Simulation summary

PBEsol run on triclinic CdGa2S2Se2 (P1, triclinic) finished: theoretical E_g = 1.69 eV [measured: CdGa2S2Se2 (phase not stated): band gap 2.67 eV (300 K, direct, absorption)]
HSE06 run on monoclinic Al8N4AsP3 (Cm, monoclinic), +2.25% uniaxial strain along [010] finished: theoretical E_g = 0.88 eV
N12-SX run on triclinic ZrTiSi4 (P-1, triclinic) finished: theoretical E_g = 0.00 eV
HSEsol run on Ba8Sn3GeP8 (P1), -1.6% biaxial strain in the (001) plane finished: theoretical E_g = 0.76 eV
HSE06 run on cubic NaBaHgSb (F-43m, cubic) finished: theoretical E_g = 1.24 eV
r2SCAN0 run on hexagonal MgSc2SnO6 (P-6m2, hexagonal) finished: theoretical E_g = 3.56 eV
HSE06 run on monoclinic Hf5Au (C2/m, monoclinic) finished: theoretical E_g = 0.00 eV
GW (G0W0 from r2SCAN) run on orthorhombic CsAgZnSe2 (Cmme, orthorhombic) finished: theoretical E_g = 3.18 eV
r2SCAN run on tetragonal Zr2WAl (P4/mmm, tetragonal) finished: theoretical E_g = 0.00 eV
MS2 run on tetragonal CaAl2Te4 (I422, tetragonal), +3% biaxial strain in the (110) plane, other dimensions held finished: theoretical E_g = 1.75 eV
HSE06 run on orthorhombic Li8SnGeO8 (Amm2, orthorhombic), +1.5% shear strain between [010] and [001] finished: theoretical E_g = 5.05 eV
LAK run on tetragonal ScNbRuIn (P4mm, tetragonal), +0.8% uniaxial strain along [100] finished: theoretical E_g = 0.00 eV
HSE06+D3(BJ) run on SiI3F (Pnma), at 4.5 GPa finished: theoretical E_g = 3.73 eV
HSE06 run on Be2Zn5Se2Te5 (R3m) finished: theoretical E_g = 1.96 eV
DD-RSH-CAM run on monoclinic SnH2F2 (C2/c, monoclinic), at 1 GPa finished: theoretical E_g = 7.90 eV
PBEsol+DMFT run on monoclinic Mn4Bi3 (C2/m, monoclinic) finished: theoretical E_g = 0.00 eV
PBEsol run on RbTe (P-62m), at 0.5 GPa finished: theoretical E_g = 0.28 eV
r2SCAN run on rhombohedral Mo3W3Sn2 (R-3, rhombohedral) finished: theoretical E_g = 0.00 eV
HSE06 run on rhombohedral CaFeAs2O6 (R3, rhombohedral) finished: theoretical E_g = 1.40 eV
r2SCAN+SOC run on orthorhombic CaIrGaSn (Cmc21, orthorhombic), at 1 GPa finished: theoretical E_g = 0.00 eV
HSE06@PBE run on monoclinic BaAl2SnO6 (P21/c, monoclinic), at 2.5 GPa finished: theoretical E_g = 4.89 eV
HSE06 run on tetragonal In2GaBP4 (I-42m, tetragonal), on the lattice of In2GaBAs4 finished: theoretical E_g = 1.04 eV
LDA run on C5Cl3MnO5Sn (P21/c) finished: theoretical E_g = 3.39 eV
WC run on tetragonal AuPdSn4 (I-4m2, tetragonal) finished: theoretical E_g = 0.00 eV
HSE06 run on orthorhombic La4AsPTe2 (Pmm2, orthorhombic), -3% biaxial strain in the (001) plane finished: theoretical E_g = 0.00 eV
HSE06 run on tetragonal MgCu2SnTe4 (I-42m, tetragonal) finished: theoretical E_g = 0.99 eV
HSE06 run on BaSi7P10 (P1), -1.6% biaxial strain in the (001) plane finished: theoretical E_g = 1.27 eV
HSE06+D3(BJ) run on triclinic AgSb2Br12 (P-1, triclinic), +2.4% biaxial strain in the (001) plane finished: theoretical E_g = 0.00 eV
LDA run on monoclinic magnesium orthostannate (Mg2SnO4) (C2/m, monoclinic) finished: theoretical E_g = 2.35 eV
HSEsol run on tetragonal AgCd2AlS4 (I-42m, tetragonal) finished: theoretical E_g = 2.35 eV
r2SCAN run on Al4Ta3NbO16 (C2) finished: theoretical E_g = 3.71 eV
r2SCAN run on orthorhombic Pt2Ge3Si (Aem2, orthorhombic), on the lattice of Ni2Ge3Si finished: theoretical E_g = 0.00 eV